Computed values

## diffusion of the pair of substitutional Zn and a vacancy on Si sites along the coincidence interface of tetragonal MoSi2(110) with Ti-terminated TiN(111), 4:9 heterointerface supercell, azimuthal angle 0.1°, misfit strain of 0.9% and 0.6% accommodated in TiN
r2SCAN meta-GGA results
remark: this method missed its lab check; an idealized interface; may be too low, as the bulk's cell is small
migration barrier in the easiest direction minus the bulk's, plus the segregation energy: -0.45 eV